DFT results

DFT-r2SCAN predicts that trigonal CaAlSiH (P3m1) has a crystallographic density Dx of 2.29 g/cm3, a formation energy with respect to competing phases of 5 meV/atom and an E_coh of 3.64 eV/atom.